Calculated properties

(101) surface of α-cristobalite SiO2 with 4.9 Q³ silanols/nm², band of the Si-O stretch of O bonded to La and Si (the lower in wavenumber of 2 such; one mode per cell) at the reacting site before the step La-O-H* + HfCl4 → La-O-HfCl3* + HCl (earlier: LaCp3 binds at O-H and loses Cp as CpH, then H2O replaces the grafted group's Cp with OH, releasing CpH (twice)), slab model with a cell area of 1.6 nm² by DFT (PBEsol) (remark: not checked against measurements; other bonds also changed, which the equation doesn't show) -> infrared intensity (per cell, field normal to the surface) 0.4 km/mol
β-Si3N4(0001) with 6.0 NH2 and 6.0 NH per nm², band of the N-H stretch of weakly hydrogen-bonded NH bonded to two Si (3 modes per cell) at the reacting site before the step N-H* + HfI4 → N-HfI3* + HI, 1.5 nm² cell by r²SCAN+rVV10 (remark: not checked against measurements) -> infrared intensity (per cell, field normal to the surface) 33 km/mol
a-InGaZnO4 surface at a coverage of 6.9 OH/nm², band of the rock of CH3 bonded to C (mixed with the C-C stretch of CH3 bonded to C; the 3rd highest in wavenumber of 4 such; 2 modes per cell) at the reacting site before the step O-AlMe(OiPr)* + H2O → O-Al(OH)(OiPr)* + CH4 (earlier: AlMe2(OiPr) monomer binds at O-H and loses Me as CH4), slab model with a cell area of 1.2 nm² by DFT (PBEsol) (remark: not checked against measurements; one small patch, and a learned potential made the glass) -> infrared intensity (per cell, field normal to the surface) 0.4 km/mol
Si(100)-(2×1), with one H on each dimer atom, band of the symmetric C-H stretch of CH3 bonded to Al (2 modes per cell) at the reacting site after the step Si-H* + AlMe3 → Si-AlMe2* + CH4, 1.2 nm² cell by r²SCAN+rVV10 (remark: not checked against measurements; the product may have lower forms) -> infrared intensity (per cell, field normal to the surface) 3.8 km/mol
amorphous Al2O3 with 7.2 OH per nm², band of the bend of OH bonded to Al (mixed with the Al-O stretch of OH bonded to Al; motion of the slab's own bonds; the higher in wavenumber of 2 such; one mode per cell) at the reacting site before the step O-H* + HfCl4 → O-HfCl3* + HCl, 1.1 nm² cell by DFT (PBEsol) (remark: not checked against measurements; one small patch, and a learned potential made the glass; other bonds also changed, which the equation doesn't show; rough, from few k-points) -> infrared intensity (per cell, summed over both in-plane directions) 290 km/mol
pristine Ru(0001) slab, band of the antisymmetric deformation of CH3 bonded to N (the lower in wavenumber of 2 such; one mode per cell) at the reacting site after the step NMe2* → MeN=CH2* + H* (earlier: NMe2 is adsorbed alone), slab model with a cell area of 1.0 nm² by rev-vdW-DF2 (remark: not checked against measurements; the product may have lower forms) -> infrared intensity (per cell, field normal to the surface) 0.0 km/mol